At the MS2 level, GaBPSb (P3m1) shows a calculated band-gap energy of 1.0 eV.
At the LDA (VWN) level, a sheet of PtSeTe (two layers, turned 180°, Te over Se) shows a calculated band-gap energy of 0.4 eV.
At the r2SCAN level, TiNbCrN$_{3}$ (P$\bar{3}$m1) shows a calculated band-gap energy of 0.0 eV.
According to rev-vdW-DF2, a two-dimensional (2D) nanosheet of GeSb$_{2}$Te$_{4}$ has a calculated band-gap energy of 0.4 eV.
At the HSE06@PBE level, a sheet of WSeTe (two layers, parallel, Te over a hollow) shows a calculated band-gap energy of 1.4 eV.
According to PBE+D3(BJ), a two-dimensional (2D) nanosheet of BiSbSe$_{3}$ has a calculated band-gap energy of 0.7 eV.
At the HSE06@PBE level, Ba$_{2}$F$_{2}$BrCl (P2$_{1}$/m) (superlattice with 2/2 periodicity) shows a calculated band-gap energy of 6.2 eV.
According to WC, WRe$_{3}$ (P$\bar{6}$m2) has a calculated band-gap energy of 0.0 eV.
At the HSEsol level, a two-dimensional (2D) nanosheet of PtSe$_{2}$ (two stacked monolayers, same orientation, selenium above deeper-lying selenium) shows a calculated band-gap energy of 0.6 eV.
At the r2SCAN level, Ti$_{4}$Ta$_{2}$AlCrC$_{4}$ (P$\bar{6}$m2) (superlattice with 1/1 periodicity) shows a calculated band-gap energy of 0.0 eV.
According to PBE+D3(BJ), a two-dimensional (2D) nanosheet of InTe (bilayer, 0° twist, Te at the hollow site) has a calculated band-gap energy of 1.0 eV.
At the PBEsol level, Zr$_{2}$MoWN$_{4}$ (P$\bar{6}$m2) (superlattice with 2/2 periodicity) shows a calculated band-gap energy of 0.0 eV.
According to PBEsol+D3(BJ), a sheet of SnS2 has a calculated band-gap energy of 1.5 eV.
At the PBE level, Cd$_{4}$S$_{3}$Se (Amm2) shows a calculated band-gap energy of 0.8 eV.
According to LDA, Ba2TeSe (P4/mmm) (3 + 3 superlattice) has a calculated band-gap energy of 1.3 eV.
At the PBE0@PBE level, LaYO$_{3}$ (P$\bar{3}$m1) (superlattice with 2/2 periodicity) shows a calculated band-gap energy of 6.5 eV.
At the HSEsol level, ZrTiS$_{4}$ (P$\bar{3}$m1) shows a calculated band-gap energy of 0.7 eV.
According to PBE0@PBE, a two-dimensional (2D) nanosheet of InGaSeTe (parallel-stacked bilayer, Se on top of Te) has a calculated band-gap energy of 1.4 eV.
According to HSE06@PBE, Ge$_{4}$S$_{2}$TeSe (Pm) (superlattice with 1/1 periodicity) has a calculated band-gap energy of 1.3 eV.
At the PBEsol level, cubic perovskite CsPbCl$_{3}$ shows a calculated band-gap energy of 1.8 eV.
According to GW (G0W0@PBE), Mo2TeSSe2 (R3m) (1 + 1 superlattice) has a calculated band-gap energy of 0.7 eV.
At the GW (G0W0@PBE) level, W2S3Se (P3m1) (remark: doubtful) shows a calculated band-gap energy of 1.3 eV.
At the PBEsol level, Mg$_{2}$LiAu (Fm$\bar{3}$m) (superlattice with 1/1 periodicity) shows a calculated band-gap energy of 0.0 eV.
At the AM05 level, Ag$_{2}$CuAuPd$_{2}$Sn$_{2}$ (Pm) (superlattice with 1/1 periodicity) (remark: doubtful: it relaxed to a cell whose proportions differ from the given one's by over 8%) shows a calculated band-gap energy of 0.0 eV.
At the HSE06+D3(BJ) level, 1T-SnSe2 (P-3m1) shows a calculated band-gap energy of 0.9 eV. In experiments on it, the band gap is 1.03 eV (CdI2 type, single crystal, 77 K, indirect, forbidden transitions, phonon energy ignored, optical absorption edge).
At the HSE06@PBE level, MgZnCd$_{2}$Se$_{4}$ (Pc) (superlattice with 2/2 periodicity) shows a calculated band-gap energy of 1.9 eV.
According to PBE, RbAu$_{3}$PI (P3m1) has a calculated band-gap energy of 0.4 eV.
At the PBE level, Zn4TeSeS2 (P-4m2) (3 + 3 superlattice) shows a calculated band-gap energy of 0.9 eV.
According to r²SCAN+D3(BJ), a sheet of GaSe (two layers, parallel, Se over Ga) has a calculated band-gap energy of 2.0 eV.
At the HSE06 level, a two-dimensional (2D) nanosheet of GeBi$_{2}$Te$_{4}$ (bilayer, one layer rotated by 180°, Te directly above Te) (remark: doubtful: the step to a band edge, which was taken from another method's bands, may not hold here) shows a calculated band-gap energy of 0.0 eV.
According to PBEsol, YHfC$_{4}$ (Pmmm) has a calculated band-gap energy of 0.0 eV.
According to optB88-vdW, a two-dimensional (2D) nanosheet of Sb$_{2}$Se$_{3}$ (bilayer, one layer rotated by 180°, Se over deeper-lying Se) has a calculated band-gap energy of 0.4 eV.